DFT results

DFT (PBE) gives trigonal Zn2SSe in P3m1, trigonal (P = 1.5 GPa) a theoretical lowest direct bandgap of 1.662 eV.
PBE+D3(BJ) gives monoclinic ZrTiSe4 in P2/m, monoclinic ((100) in-plane biaxial strain of -3%) a D(E) averaged from about 0.2 eV below to about 0.2 eV above EF of 0.260 states/eV per atom, a strain energy per atom of 17.46 meV/atom and an average in-plane stress (tensile positive) of -4.180 GPa.
DFT (PBE) predicts that monoclinic Hf2TiZrO8 in P2/m, monoclinic has a volumetric mass density of 7.033 g/cm³, a mean nearest-neighbor separation of 2.046 Å, a cell length a of 4.806 Å, a lattice parameter b of 3.185 Å, a cell parameter along the c axis of 9.627 Å and an interaxial angle β in the conventional cell of 90.27 °.
DFT (PBE) gives HfPtSi2 in Pmn21 (-3% biaxial strain in the (100) plane) a D(E) averaged from about 0.2 eV below to about 0.2 eV above EF of 0.359 states/eV per atom, a strain energy per atom of 20.69 meV/atom and an average in-plane stress (tensile positive) of -7.239 GPa.
DFT (PBE) gives VSnTe4 in P-3m1 a magnetic moment per atom of 0.00 μB/atom.
DFT (PBEsol) predicts that tetragonal SrCdF4 in P4/mmm, tetragonal has a volume of 14.4 Å³ per atom.
LDA+U predicts that tetragonal Ba2SrSn3O9 in P4/mmm, tetragonal (in the Ba2SrTi3O9 lattice) has a theoretical electronic band gap of 1.94 eV.
AM05 predicts that TiMoRu2 in P4/mmm (+3% uniaxial strain along [001]) has a theoretical electronic band gap of 0.00 eV.
GLLB-SC gives monoclinic Ge4SSe2Te in Pm, monoclinic (+1% [010] uniaxial strain) (remark: doubtful) an average electron effective mass of 0.26 m_0.
LAK predicts that monoclinic In2Sb2AlP5 in Cm, monoclinic has a theoretical electronic band gap of 0.26 eV.
DFT (PBE) predicts that delta-niobium(III) nitride has a D(E) averaged from about 0.2 eV below to about 0.2 eV above EF of 0.463 states/eV per atom and an average vF of 8.381 10⁵ m/s.
DFT (PBEsol) gives trigonal Ge2Si in P3m1, trigonal a theoretical electronic band gap of 0.00 eV.
WC predicts that trigonal Ta2WC3 in P-3m1, trigonal has a D(E) averaged from about 0.2 eV below to about 0.2 eV above EF of 0.377 states/eV per atom.
r2SCAN meta-GGA gives monoclinic CoPtNi2Si4 in Pm, monoclinic (-2% [001] uniaxial strain) a longest center-to-vertex distance in the Ni coordination polyhedron of 2.750 Å and a mean transverse strain ε_trans of 0.639 %.
PBE+D3(BJ) gives monoclinic MgH4ZnO4 in P2/m, monoclinic ((100) in-plane biaxial strain of +1.2%) (remark: doubtful) a longest center-to-vertex distance in the H coordination polyhedron of 0.974 Å.
DFT (PBE) predicts that trigonal ZrSi5C6 in P3m1, trigonal has a formation energy from the elements of -0.15 eV per atom.